First-principles data

HSE06 ΔSCF on r2SCAN+rVV10 geometries predicts that an O atom (bonded to O and Si of the surface) of reacted atomic O (turned into HO2 (with OH from the slab, on Si)) on α-cristobalite SiO$_{2}$(101) surface with 4.9 single silanol groups per nm² (coverage 0.61 × 10¹⁴ cm⁻²) (remark: its lab check passed, but had no case like this; other products may be lower; less sure, as electrons probably drifted into a level that the hole pulls down) has a core-level O 1s binding energy (from the vacuum level of the adsorbate-free surface, calibrated to one measured line) of 539.31 eV and a core-level O 1s binding-energy shift (relative to the substrate's own line) of 1.36 eV.